Simulation summary

- CS₁₄ in R3̄m, at 1.5 GPa: DFT (LDA) hole eff. mass (directional harmonic avg.) 1.512 m0
- AlAsO₄ (aluminum arsenate) in C222₁, under biaxial strain of -3% in the (001) plane: DFT (LDA) hole eff. mass (directional harmonic avg.) 2.574 m0
- Bi₂Se₃ (bismuth selenide) in P31c, under biaxial strain of +2% in the (101̄0) plane: DFT-PBEsol hole eff. mass (directional harmonic avg.) 0.390 m0, E_strain 2.956 meV atom⁻¹, average in-plane stress (σ_xx + σ_yy)/2 (tensile > 0) 0.812 GPa; vs measured: unstrained Bi2Se3 (R-3m): hole mass = 0.12 m_e
- Sr₄CuAuAs₂ in P4/mmm: DFT-r2SCAN hole eff. mass (directional harmonic avg.) 0.127 m0, Voigt–Reuss–Hill shear modulus 28.06 GPa, aggregate Young's modulus Y (VRH) 69.51 GPa, elastic stiffness coefficient c11 79.80 GPa, elastic stiffness coefficient c12 36.81 GPa